Simulation summary

Ti<sub>2</sub>Nb<sub>2</sub>CN<sub>3</sub> (110) surface (#123), 10.8 Å film | DFT (PBEsol) | surface energy: 1.48 J/m²
Pb<sub>2</sub>Bi<sub>2</sub>S<sub>5</sub> (#164) | r2SCAN+rVV10 | computed band gap: 1.04 eV
Mo<sub>2</sub>GaC MAX phase (#194), Cu replacing Ga, 1 in 8 | DFT (PBEsol) | substitution energy: 0.97 eV
CuSbSe (Pmn21), (100) surface, 7.7 Å film | vdW-DF-cx | density of states within about 0.2 eV of the Fermi level: 0.301 states/eV per atom